Calculated properties

Task: estimate the r²SCAN molecular dynamics result for the recoil ejection of Si(OH) from the surface of Si₀.₅Ge₀.₅(100) surface whose Si–Ge dimers bear OH at Si and H at Ge, zigzagging across the row (kick along the outward normal to the group Si(OH) as a whole, which has 2 Si-Ge and 1 Si-Si bonds to the surface and whose Si lies 2.13 Å below the highest atom, 1.22 nm² cell at 0 K, one trajectory after a recoil of 8.098 eV).
Answer: atomic-sphere magnetic moment of the Si(OH) group at t = 103.3 fs 0.20 μB and atomic-sphere magnetic moment of the Si(OH) group at t = 128.52 fs 0.19 μB